First-principles data

One CH4 molecule in amorphous SiO2 of low density (at one cell's bottleneck, in a ring of 9 Si and 9 O atoms, centred 2.6 Å from the nearest atom of the undisturbed glass, closest contact H to O 2.38 Å) was studied in PBE0-D3(BJ) on r²SCAN+rVV10 geometries (remark: not checked against measurements; the glass is a bond-switching model), where its activation energy of permeability (peak of the lowest-barrier path across the glass, gas-phase reference) equals 0.17 eV and its migration barrier from the lowest-energy site to the highest saddle point on the most favorable path through the glass equals 0.48 eV.